First-principles data

Q: What does r²SCAN shifted to the HSE06 gap give for tetragonal SrGeO4H2 (space group #122)?
A: The refractive index at long wavelengths is 1.69, the electronic permittivity is 2.86, the refractive index at 589 nm is 1.71, the birefringence at long wavelengths is 0.033, the birefringence at 589 nm is 0.034 and the Abbe number is 60.

Task: estimate the r²SCAN shifted to the HSE06 gap result for LiBC4N4 (space group P-43m).
Answer: refractive index at long wavelengths 1.54, electronic permittivity 2.36, refractive index at 589 nm 1.55, Abbe number 47, onset of direct absorption at 1 per μm 8.13 eV and calculated onset above band gap 0.10 eV

Task: estimate the r²SCAN shifted to the HSE06 gap result for orthorhombic Nb3O7F (space group #65).
Answer: refractive index at long wavelengths 2.33, electronic permittivity 5.42, refractive index at 589 nm 2.44, birefringence at long wavelengths 0.445, birefringence at 589 nm 0.548 and Abbe number 16

Q: What does r²SCAN+rVV10 shifted to the HSE06 gap give for monoclinic ScPaSe4 (space group #12)?
A: The refractive index at long wavelengths is 2.68, the electronic permittivity is 7.20, the refractive index at 589 nm is 3.03, the birefringence at long wavelengths is 0.406, the birefringence at 589 nm is 0.628 and the onset of direct absorption at 1 per μm is 2.28 eV.

Task: estimate the r²SCAN+U shifted to the HSE06 gap result for triclinic LiMnHP2O7 (space group #2).
Answer: refractive index at long wavelengths 1.63, electronic permittivity 2.65, refractive index at 589 nm 1.64, birefringence at long wavelengths 0.048, birefringence at 589 nm 0.049 and Abbe number 73

Q: What does r²SCAN+U shifted to the HSE06 gap give for orthorhombic BiMn2O2(AsO4) (space group #62)?
A: The refractive index at long wavelengths is 1.96, the electronic permittivity is 3.86, the refractive index at 589 nm is 2.01, the birefringence at long wavelengths is 0.065, the birefringence at 589 nm is 0.076 and the Abbe number is 27.

Task: estimate the r²SCAN+rVV10 shifted to the HSE06 gap result for monoclinic Ba4Bi2S (space group #12).
Answer: refractive index at long wavelengths 3.12, electronic permittivity 9.76, refractive index at 589 nm 3.30, birefringence at long wavelengths 0.362, birefringence at 589 nm 0.538 and onset of direct absorption at 1 per μm 0.96 eV

Q: What does r²SCAN+U+rVV10 shifted to the HSE06 gap give for orthorhombic Rb2CrCl4 (space group #64)?
A: The refractive index at long wavelengths is 1.76, the electronic permittivity is 3.11, the refractive index at 589 nm is 1.88, the birefringence at long wavelengths is 0.161, the birefringence at 589 nm is 0.301 and the Abbe number is 4.9.

Task: estimate the r²SCAN+U shifted to the HSE06 gap result for monoclinic Sr2SnVO6 (space group #14).
Answer: refractive index at long wavelengths 2.06, electronic permittivity 4.25, refractive index at 589 nm 2.13, birefringence at long wavelengths 0.052, birefringence at 589 nm 0.051 and Abbe number 16

Task: estimate the r²SCAN+U shifted to the HSE06 gap result for orthorhombic MnCrSb2O8 (space group #65).
Answer: refractive index at long wavelengths 2.05, electronic permittivity 4.19, refractive index at 589 nm 2.10, birefringence at long wavelengths 0.197, birefringence at 589 nm 0.209 and Abbe number 27

Q: What does r²SCAN shifted to the HSE06 gap give for rhombohedral Cu4GeP10 (space group #160)?
A: The refractive index at long wavelengths is 3.44, the electronic permittivity is 11.8, the refractive index at 589 nm is 4.35, the birefringence at long wavelengths is 0.078, the birefringence at 589 nm is 0.230 and the onset of direct absorption at 1 per μm is 1.78 eV.

Q: What does r²SCAN shifted to the HSE06 gap give for tetragonal CsAcNb2O7 (space group #123)?
A: The refractive index at long wavelengths is 2.02, the electronic permittivity is 4.09, the refractive index at 589 nm is 2.07, the birefringence at long wavelengths is 0.044, the birefringence at 589 nm is 0.038 and the Abbe number is 31.

Q: What does r²SCAN+rVV10 shifted to the HSE06 gap give for rhombohedral In7S10 (space group #155)?
A: The refractive index at long wavelengths is 2.35, the electronic permittivity is 5.54, the refractive index at 589 nm is 2.49, the birefringence at long wavelengths is 0.024, the birefringence at 589 nm is 0.036 and the onset of direct absorption at 1 per μm is 2.85 eV.

Task: estimate the r²SCAN shifted to the HSE06 gap result for monoclinic NaAlSeS (space group #9).
Answer: refractive index at long wavelengths 2.06, electronic permittivity 4.23, refractive index at 589 nm 2.13, birefringence at long wavelengths 0.058, birefringence at 589 nm 0.065 and Abbe number 20

Task: estimate the r²SCAN+rVV10 shifted to the HSE06 gap result for monoclinic K2SrUSe4 (space group #10).
Answer: refractive index at long wavelengths 2.10, electronic permittivity 4.42, refractive index at 589 nm 2.20, birefringence at long wavelengths 0.138, birefringence at 589 nm 0.192 and onset of direct absorption at 1 per μm 2.79 eV

Task: estimate the r²SCAN+rVV10 shifted to the HSE06 gap result for triclinic C15H21N2P (space group #2).
Answer: refractive index at long wavelengths 1.74, electronic permittivity 3.02, refractive index at 589 nm 1.79, birefringence at long wavelengths 0.140, birefringence at 589 nm 0.161 and Abbe number 21